Simulation summary

crystal; system; method; Bader atomic charge q(C) in the electronic ground state [e]; q_Bader(C) with the core hole (hole charge included) [e]; core-hole-induced increase in the adsorbate's Bader electron count (overestimates CT); full span of initial-state C 1s XPS shifts within the set of like atoms (highest − lowest) [eV]
α-cristobalite SiO2(101) slab with single (Q3) silanols at a coverage of 4.9 nm⁻²; "C atom (bonded to 2 H, O and C; one of 4 alike) of intact adsorbed Ti(OEt)4, at a coverage of 0.61/nm²"; r2SCAN on r2SCAN+rVV10 geometries; 0.46; -0.59; 0.06; 0.09